Calculated properties

At the PBEsol level, Al₄FeRu₃ in P4/mmm, no. 123 shows a transverse speed of sound in a polycrystal of 3.834 km/s and an elastic Debye temperature of 542.7 K.

According to HSE06, CaGa₃La₂ in P4/mmm, no. 123 has a lowest optical phonon at the zone centre (negative if imaginary) of 58.15 cm⁻¹.